wurtzite GaN (P63mc), Si on N's site, net spin 1 μB at charge +2 and 2 μB at charge +1, in a metastable form at charge +1 by r²SCAN (remark: it has rearranged away from the named sites; one charge is never the lowest (negative U); the same atoms are lower as another defect; a lower electronic state was found; such values missed their lab check) → relaxation energy (charge +2, from the geometry of charge +1) 0.60 eV, Huang Rhys factor (charge +2, from the geometry of charge +1) 22, effective phonon energy (charge +2, along the +2/+1 configuration coordinate) 23 meV, relaxation energy (charge +1, from the geometry of charge +2) 0.68 eV, Huang Rhys factor (charge +1, from the geometry of charge +2) 23, effective phonon energy (charge +1, along the +2/+1 configuration coordinate) 25 meV
InGaZnO4 (P2/m), S on O's site, with its cations ordered, on the O site with 3 In + 1 Zn neighbours at a mean 2.12 Å, net spin 0 μB at charge +4 and 1 μB at charge +3 by HISS (remark: it has rearranged away from the named sites; one charge is never the lowest (negative U); an unsure charge correction; from an extrapolated curve; such values missed their lab check) → relaxation energy (charge +3, from the geometry of charge +4) 2.26 eV, Huang Rhys factor (charge +3, from the geometry of charge +4) 95
baddeleyite-type hafnia, chromium incorporated on the hafnium sublattice, net spin moment: 2 μB for charge 0, 3 μB for charge -1 by r²SCAN (remark: such values missed their lab check) → relaxation energy (charge 0, from the geometry of charge -1) 0.89 eV, Huang Rhys factor (charge 0, from the geometry of charge -1) 19, effective phonon energy (charge 0, along the 0/-1 configuration coordinate) 39 meV, relaxation energy (charge -1, from the geometry of charge 0) 1.09 eV, Huang Rhys factor (charge -1, from the geometry of charge 0) 24, effective phonon energy (charge -1, along the 0/-1 configuration coordinate) 40 meV
monoclinic gallium(III) oxide, arsenic incorporated on the oxygen sublattice, 3-fold Ga-coordinated O site, mean distance 1.87 Å, total magnetic moment 0 μB for q = +1 and 1 μB for q = 0, metastable configuration for q = 0 by DD-r²SCAN (remark: one charge is never the lowest (negative U); from an extrapolated curve; such values missed their lab check) → relaxation energy (charge 0, from the geometry of charge +1) 1.86 eV, Huang Rhys factor (charge 0, from the geometry of charge +1) 54
C (Fd-3m), Cu on C's site, net spin 2 μB at charge +1 and 3 μB at charge 0 by DD-r²SCAN (remark: the spin is unsure; such values missed their lab check) → relaxation energy (charge +1, from the geometry of charge 0) 0.17 eV, Huang Rhys factor (charge +1, from the geometry of charge 0) 3.8, effective phonon energy (charge +1, along the +1/0 configuration coordinate) 45 meV, relaxation energy (charge 0, from the geometry of charge +1) 0.17 eV, Huang Rhys factor (charge 0, from the geometry of charge +1) 3.8, effective phonon energy (charge 0, along the +1/0 configuration coordinate) 46 meV
sapphire (aluminum oxide), osmium incorporated on the aluminum sublattice, net spin moment: 1 μB for charge -2, 0 μB for charge -3 by DD-r²SCAN (remark: one charge is never the lowest (negative U); a lower electronic state was found; such values missed their lab check) → relaxation energy (charge -2, from the geometry of charge -3) 3.05 eV, relaxation energy (charge -3, from the geometry of charge -2) 3.04 eV
diamond cubic Si (Fd-3m), Sb on Si's site next to interstitial N, net spin 0 μB at charge +2 and 1 μB at charge +1 by r²SCAN (remark: one charge would lose its carrier to a band; such values missed their lab check) → relaxation energy (charge +2, from the geometry of charge +1) 0.12 eV, Huang Rhys factor (charge +2, from the geometry of charge +1) 6.6, effective phonon energy (charge +2, along the +2/+1 configuration coordinate) 19 meV, relaxation energy (charge +1, from the geometry of charge +2) 0.11 eV, Huang Rhys factor (charge +1, from the geometry of charge +2) 4.6, effective phonon energy (charge +1, along the +2/+1 configuration coordinate) 24 meV
alpha-quartz SiO2 (P3221), Mg on Si's site next to Sn on Si's site, net spin 0 μB at charge 0 and 1 μB at charge -1 by HSE (remark: it has rearranged away from the named sites; a lower electronic state was found; such values missed their lab check) → relaxation energy (charge 0, from the geometry of charge -1) 3.24 eV, relaxation energy (charge -1, from the geometry of charge 0) 3.77 eV
AlN (aluminum nitride), carbon incorporated on the nitrogen sublattice, net spin moment: 0 μB for charge +3, 1 μB for charge +2 by DD-r²SCAN (remark: one charge is never the lowest (negative U); a lower electronic state was found; the spin is unsure; such values missed their lab check) → relaxation energy (charge +3, from the geometry of charge +2) 1.40 eV, Huang Rhys factor (charge +3, from the geometry of charge +2) 27, effective phonon energy (charge +3, along the +3/+2 configuration coordinate) 47 meV, relaxation energy (charge +2, from the geometry of charge +3) 1.51 eV, Huang Rhys factor (charge +2, from the geometry of charge +3) 30, effective phonon energy (charge +2, along the +3/+2 configuration coordinate) 47 meV
Si2N2O (Cmc21), vacancy of N, net spin 1 μB at charge 0 and 0 μB at charge -1 by DD-r²SCAN (remark: the same atoms are lower as another defect; such values missed their lab check) → relaxation energy (charge 0, from the geometry of charge -1) 1.32 eV, Huang Rhys factor (charge 0, from the geometry of charge -1) 27, effective phonon energy (charge 0, along the 0/-1 configuration coordinate) 43 meV, relaxation energy (charge -1, from the geometry of charge 0) 1.41 eV, Huang Rhys factor (charge -1, from the geometry of charge 0) 25, effective phonon energy (charge -1, along the 0/-1 configuration coordinate) 51 meV
beta-silicon nitride (P6₃/m, No. 176), arsenic incorporated on the nitrogen sublattice, N site surrounded by 3 Si atoms averaging 1.74 Å away, m_tot(q = -2) = 0 μB, m_tot(q = -3) = 1 μB by DD-r²SCAN (remark: it has rearranged away from the named sites; one charge is never the lowest (negative U); such values missed their lab check) → relaxation energy (charge -2, from the geometry of charge -3) 1.25 eV, Huang Rhys factor (charge -2, from the geometry of charge -3) 49, effective phonon energy (charge -2, along the -2/-3 configuration coordinate) 22 meV, relaxation energy (charge -3, from the geometry of charge -2) 1.22 eV, Huang Rhys factor (charge -3, from the geometry of charge -2) 48, effective phonon energy (charge -3, along the -2/-3 configuration coordinate) 22 meV
bixbyite indium(III) oxide (Ia3̄, No. 206), aluminum incorporated on the indium sublattice, 6-fold O-coordinated In site, mean distance 2.18 Å, total magnetic moment 1 μB for q = +1 and 0 μB for q = 0, metastable configuration for q = +1 by HISS (remark: from an extrapolated curve; such values missed their lab check) → relaxation energy (charge +1, from the geometry of charge 0) 1.18 eV, Huang Rhys factor (charge +1, from the geometry of charge 0) 37